Computed values

hybrid DFT (HSE06) predicts that a (100)-oriented film of RuRh8 (film thickness ~8 Å, {110}-oriented with respect to the parent cubic axes, Ni in place of the outermost Rh) (remark: doubtful) has a mean density of states in a window of roughly ±0.2 eV centred on EF of 0.532 states/eV per atom.

LAK gives a neutral Po interstitial in zinc-blende BePo (F-43m) (32-atom cell) a cell spin magnetic moment of 2 Bohr magnetons and a max. atomic spin moment ms of 0.542 Bohr magnetons.

r²SCAN+SOC predicts that the (001) surface plane of UTcC2 (Pnma) (11.0 Å thick film) has a work function Φ of 4.71 eV.

r²SCAN+SOC gives tantalum at the titanium position (Ta_Ti) (5-fold site) in Ti5P3 (P63/mcm) (on 1 of 20 sublattice sites) (remark: doubtful: it includes the strain energy of another functional's geometry) a substitution energy of 0.79 eV.

r²SCAN+D3(BJ)-ATM predicts that Pd substituting for Ti in tetragonal SrTiO3 (I4/mcm) (1 in 8) has a substitution energy of 9.12 eV.

DFT-LDA gives TiCl2 (Fmm2) a theoretical minimum vertical band gap of 1.063 eV.

r²SCAN-L predicts that SrMg2Rh (R3m) has a mean density of states in a window of roughly ±0.2 eV centred on EF of 0.486 states/eV per atom and a mean magnitude of the group velocity on the Fermi surface of 5.023 10⁵ m/s.

DFT (PBEsol) gives a neutral oxygen interstitial defect (O_i) in Hf3TiS4Se4 (P-3m1) (36-atom supercell, elemental reference states) (remark: doubtful: it includes the strain energy of another functional's geometry) a defect formation enthalpy ΔHf of -1.84 eV.

HSE06+D3 predicts that a sheet of LiYI4 (P2/m) (2 layers) has an energy of cleavage of 0.13 J m-2.

DFT-LDA predicts that a neutral thallium-on-silicon antisite defect (Tl_Si) in Tl2MnSiSe4 (I-42m) (32 atoms/cell) (remark: not the ground state) has a theoretical electronic gap between occupied and empty levels of 0.000 eV.

SG4 predicts that lead at the arsenic position (Pb_As) in Nb3AsSe3 (P63/m) (on 1 of 4 sublattice sites) (remark: doubtful: it includes the strain energy of another functional's geometry) has a substitution energy of 2.99 eV.

DFT (r2SCAN) predicts that EuCa6 (R-3) has a volume per atom of 43.3 Å³/atom.

SCAN gives the neutral silicon vacancy (V_Si) (site 5 of 6) in Si11C (P-4m2) (Si-rich limit, 48-atom supercell) (remark: doubtful: it includes the strain energy of another functional's geometry) a defect formation enthalpy ΔHf of 3.56 eV.

DFT-LDA predicts that the neutral phosphorus vacancy (V_P) (7-fold site) in U2Ni12P7 (P-6) (42-atom supercell, elemental reference states) (remark: doubtful: it includes the strain energy of another functional's geometry) has a defect formation enthalpy ΔHf of 3.38 eV.

DFT (r2SCAN) predicts that VB (Pnma) has a mean density of states in a window of roughly ±0.2 eV centred on EF of 0.261 states/eV per atom.

BLYP predicts that the (110) surface of Ni2CuSb (Fm-3m) (6.3 Å film) has a mean density of states in a window of roughly ±0.2 eV centred on EF of 0.779 states/eV per atom.

HISS predicts that the (110) surface of TiCoNiZn (F-43m) (4.1 Å film) (remark: doubtful) has a work function Φ of 4.20 eV.

r²SCAN+D3(BJ) predicts that a neutral Nb vacancy in TiNb2Al9 (Fmmm) (36-atom cell, from the pure elements) has a defect formation enthalpy ΔHf of 3.10 eV.

SCAN+rVV10 gives Ti6NbMoC4 (R3m) a mean density of states in a window of roughly ±0.4 eV centred on EF of 0.693 states/eV per atom.

DFT (PBEsol) predicts that a neutral In vacancy in InAlNSb (P3m1) (36-atom cell, from the pure elements) has a defect formation enthalpy ΔHf of 0.91 eV.

DFT (PBEsol) gives the (110) surface plane of CoPt3Cu2 (Pmm2) (8.7 Å thick film) a γ_surf of 1.81 J m-2.

DFT (r2SCAN) predicts that the neutral calcium vacancy (V_Ca) in CaSb3 (C2/m) (Sb-rich limit, 32-atom supercell) has a defect formation enthalpy ΔHf of 1.06 eV.

HSE03 gives the (110) surface of NiCu2Al3 (P4/mmm) (10.4 Å film) (remark: doubtful) a mean density of states in a window of roughly ±0.2 eV centred on EF of 0.245 states/eV per atom.

hybrid DFT (HSE06) gives the (100) surface plane of CrAsTe (Pca21) (9.4 Å thick film) a max. atomic spin moment ms of 3.331 Bohr magnetons.

DFT (r2SCAN) gives the (11-20) surface of CsAgTeCl6 (P312) (10.4 Å film) an electron affinity of 4.49 eV.

PET-OMat-S (machine-learned potential) predicts that the (110) surface plane of VPd2Au2 (I4/mmm) (5.9 Å thick film) has a γ_surf of 1.42 J m-2.

DFT (r2SCAN) predicts that tantalum at the yttrium position (Ta_Y) in A-type Y2O3 (P-3m1) (on 1 of 18 sublattice sites) has a substitution energy of 5.54 eV.

MACE-MPA-0 (machine-learned potential) predicts that Li substituting for Ag in Au2Ag (I4/mmm) (1 in 9) has a substitution energy of -1.04 eV.

hybrid DFT (HSE06) predicts that a neutral Se-on-B antisite in Y5BSe4 (I4/m) (40-atom cell, from the pure elements) (remark: doubtful: it includes the strain energy of another functional's geometry) has a defect formation enthalpy ΔHf of -2.72 eV.

r²SCAN+D3(BJ) predicts that the (001) surface plane of Mg3MoN4 (C2/m) (12.1 Å thick film) has a theoretical minimum vertical band gap of 2.216 eV.

MS0 predicts that the (100) surface of CaCuAl (I4/mmm) (8.6 Å film) (remark: doubtful) has a mean density of states in a window of roughly ±0.2 eV centred on EF of 0.412 states/eV per atom.

hybrid DFT (HSE06) predicts that the (010) surface plane of ZrPt6Zn5 (Cmmm) (6.0 Å thick film) has a mean density of states in a window of roughly ±0.2 eV centred on EF of 0.460 states/eV per atom.